According to PBEsol+DMFT, a neutral Zr antisite on the Pd site in ZrCo4Pd (F-43m) (supercell of 24 atoms) has a largest lasting moment of a d shell in the paramagnet of 0.537 μB and a largest instantaneous moment of a d shell of 1.531 μB. According to DFT (PBEsol), the (10-10) surface of In2AlAs3 (P-3m1) (13.6 Å film) has a mean distance to the nearest neighbour of 2.637 Å, a distance between the film's outermost nuclei of 13.82 Å and a shortest distance between two atoms of 2.443 Å. At the DFT-LDA level, a sheet of In2S3 (Cm) (3 layers) (remark: doubtful) shows an electron affinity of 5.30 eV. According to SevenNet-l3i5 (machine-learned potential), In substituting for V (site 1 of 2) in V4GaSiN2 (P-6m2) (1 in 16) has a substitution energy of 3.26 eV.